DFT results

1. bond scission of adsorbed MoO2Cl that gives MoOCl* and O* on molybdenum (110): rev-vdW-DF2 Mo-O distance in the transition state (breaking bond) 3.00 Å, magnitude of the transition state's imaginary frequency (rigid slab) 184 cm-1, net Bader charge on the adsorbate in the transition state -2.16 e, zero-point correction to the forward barrier -0.01 eV